Task: estimate the ωB97M-V//ωB97X-D3(BJ) result for the gas-phase dissociation As(CF3)⁺ (rearranged) → As⁺ + CF3 (remark: not checked against measurements; an atom's spin-orbit lowering may be too small).
Answer: fragmentation energy at 0 K 3.47 eV

Task: estimate the r2SCAN result for an unsupported (001) film with a thickness of 1.18 nm, made of NbAs (niobium arsenide) [I41md] (8 atomic layers, unlike faces with the top one Nb-terminated, with 8.3 Cl atoms/nm² adsorbed in an ordered layer on the top face, 300 K, current along the less conductive in-plane <100> axis, by projection on atomic spheres).
Answer: proportion of the total ballistic conductance G_bal in the chlorine adlayer 1.3 %, layer-resolved ballistic conductance fraction (layer 1 from the top, Nb plane) 22.9 %, layer-resolved ballistic conductance fraction (layer 2 from the top, As plane) 2.0 %, layer-resolved ballistic conductance fraction (layer 3 from the top, Nb plane) 18.9 %, layer-resolved ballistic conductance fraction (layer 4 from the top, As plane) 2.4 % and layer-resolved ballistic conductance fraction (layer 5 from the top, Nb plane) 14.8 %

Task: estimate the r2SCAN result for an In atom (neighbours O at 2.06, 2.06, 2.07 and 2.09 Å; nearest metal Ga at 3.28 Å; 3.86 Å from the defect) at an O vacancy (charge +1; the missing O was bonded to 3 In; nearest metals In at 2.1 Å, In at 2.3 Å, In at 2.5 Å, Ga at 3.2 Å and Zn at 3.6 Å) in low-density amorphous structure of InGaZnO4 at 4.75 grams per cubic centimetre (remark: not checked against measurements; a learned potential made the glass; it may ionize in a larger cell; this method's Ga and In couplings were 30 to 70% too small in two measured radicals; the isotropic part lacks core polarization; this form is never the stable one in HSE06).
Answer: isotropic hyperfine interaction with the indium-115 nucleus 282 MHz, ¹¹⁵In hyperfine interaction along the principal axis of weakest coupling 282 MHz, second-strongest principal hyperfine coupling to the indium-115 nucleus 282 MHz and ¹¹⁵In hyperfine coupling tensor principal component (largest in magnitude) 283 MHz

Q: What does optB88-vdW//rev-vdW-DF2 give for SiF-covered Mo(110) (1.12 nm² cell) (remark: lies above a mixture of thinner and denser layers in rev-vdW-DF2)?
A: The coverage-dependent average formation energy per adsorbate, θ = 5.3 nm⁻², relative to HF, SiH4 and H2 in the gas phase is -2.54 eV.

Q: What does r2SCAN+rVV10 give for the band of the O-C stretch of C bonded to Mo and O (the lower in wavenumber of 2 such; one mode per cell) at the reacting site after the step Mo(CO)6 → Mo(CO)5* + CO on hydroxylated monoclinic HfO2(-111), with 2.3 terminal OH and 2.3 bridging OH per nm² (1.3 nm² cell) (remark: such values missed their lab check in r2SCAN+rVV10; the product may have lower forms)?
A: The harmonic wavenumber is 1880 cm-1 and the harmonic frequency with H replaced by D is 1879 cm-1.

Q: What does r2SCAN+rVV10 give for wz-Al0.67Sc0.33N with a cation-site Y concentration of 12.5% (stress-free, one quasi-random Al26Sc16Y6N48 cell)?
A: The density is 3.700 g/cm³, the effective polar phonon frequency perpendicular to c is 566 cm-1 and the effective IR-active phonon frequency for E ∥ c is 434 cm-1.

Q: What does ωB97M-V//ωB97X-D3(BJ) give for the gas-phase oxidative addition Co(CH2CHCH2)(CO)2 + H2O → CoH(CH2CHCH2)(OH)(CO)2 (remark: this method missed its lab check on activation energies)?
A: The ΔH‡(298 K) relative to separated reactants on the singlet surface is 145.1 kJ mol⁻¹.

Q: What does PBE0-D3(BJ) give for the gas-phase reaction SiI3CH2CHCH2 → SiI2CHCHCH2 + HI (remark: not checked against measurements)?
A: The reaction enthalpy ΔrH at T = 298 K is 284.6 kJ mol⁻¹ and the reaction entropy change, ΔSr, at 298 K and 1 bar is 153 J/(mol K).

Task: estimate the DD-PBE0 + transition-state theory with r2SCAN prefactors result for H_i in a-In-Ga-Zn-O (In:Ga:Zn = 1:1:2) (162-atom sample no. 3) (remark: a learned potential made the glass; the activation energy is too high, to judge by measurements).
Answer: log₁₀(D / cm² s⁻¹) in charge state +1 at 100 °C -15.7, log₁₀(D / cm² s⁻¹) in charge state +1 at 200 °C -12.7, log₁₀(D / cm² s⁻¹) in charge state +1 at 300 °C -10.7 and log₁₀(D / cm² s⁻¹) in charge state +1 at 400 °C -9.3

Task: estimate the ωB97M-V/SMD//B3LYP-D4 with 12 explicit outer waters and a learned potential's vibrations result for the aqueous conversion of [GaCl3(H2O)] (tetrahedral, singlet) to [GaCl3(H2O)3] (octahedral, singlet) (balanced by liquid water) (remark: not checked against measurements; unsure by about 10 kJ/mol).
Answer: ΔG° at 25 °C 1.0 kJ mol⁻¹

Q: What does optB88-vdW//rev-vdW-DF2 give for SiH2Cl adsorbed on C54-TiSi2(111) with Si termination (remark: the same calculation in rev-vdW-DF2 missed its lab check)?
A: The ΔEf (vs. SiH4(g), HCl(g), H2(g)) is -1.35 eV.

Q: What does detailed balance with unit sticking on RPBE//rev-vdW-DF2 give for Rh(CH2CHCH2)(CO)2 adsorption on Si-terminated MnP-type RhSi(011), axes ordered b < a < c (remark: the same calculation in rev-vdW-DF2 missed its lab check on binding energies)?
A: The log10(k_des/s⁻¹) at 200 °C is 9.2, the log10(k_des/s⁻¹) at 300 °C is 10.9 and the log10(k_des/s⁻¹) at 400 °C is 12.2.

Q: What does optB88-vdW//r2SCAN+rVV10 give for a full inhibitor layer of trichloro(propyl)silane (bound by Si(nPr)Cl3 + H* → SiC3H7Cl2* + HCl) on amorphous SiO2 with 4.1 OH per 100 Å² of surface (1.45 nm² cell, 2.8 molecules per nm²) (remark: r2SCAN+rVV10 missed its lab check on layers' densities and losses; one patch of a glass that a learned potential made; the slab has a lower form; this layer may not form)?
A: The mean ΔEr per molecule is -0.67 eV and the reaction energy for re-adsorption of the most weakly bound molecule is -0.61 eV.

Q: What does RPBE//rev-vdW-DF2 give for the reaction Ru(C2H5)Cp(CO)2* → Ru(C2H4)Cp(CO)2* + H* on Ru(0001) precovered with 10.1 O per nm² (1.59 nm² cell) (remark: any barrier to entering the layer is left out; the top lies below the separated reactants or products)?
A: The transition-state energy relative to the gas-phase reactant is 0.87 eV.

Q: What does PBEsol (partly with r2SCAN force constants) + T-matrix and Boltzmann transport give for interstitial B in wurtzite AlN [P63mc] (charge +1, no free-carrier scattering, 1e20 defects/cm³) (remark: the same calculation in r2SCAN missed its lab check on dopants that give free carriers; the defect's scattering is probably a little low)?
A: The mean phonon-defect scattering rate at 2 THz (force-constant perturbation only) is 0.73 ns⁻¹, the mean phonon-defect scattering rate at 3 THz (force-constant perturbation only) is 4.9 ns⁻¹, the mean phonon-defect scattering rate at 4 THz (force-constant perturbation only) is 26 ns⁻¹, the mean phonon-defect scattering rate at 6 THz (force-constant perturbation only) is 190 ns⁻¹, the mean phonon-defect scattering rate at 8 THz (force-constant perturbation only) is 120 ns⁻¹ and the mean phonon-defect scattering rate at 12 THz (force-constant perturbation only) is 84 ns⁻¹.

Q: What does ωB97M-V//ωB97X-D3(BJ) give for the reaction MoO2I2(g) + Si2H6(g) → MoO2(SiH3)I(g) + SiH3I(g) (remark: not checked against measurements; a species has a lower, rearranged form)?
A: The enthalpy change of the reaction at 298 K is 28.1 kJ mol⁻¹, the Gibbs free energy of reaction at 100 °C and 1 bar is 22.1 kJ mol⁻¹, the Gibbs free energy of reaction at 200 °C and 1 bar is 20.7 kJ mol⁻¹, the Gibbs free energy of reaction at 300 °C and 1 bar is 19.2 kJ mol⁻¹ and the Gibbs free energy of reaction at 400 °C and 1 bar is 17.8 kJ mol⁻¹.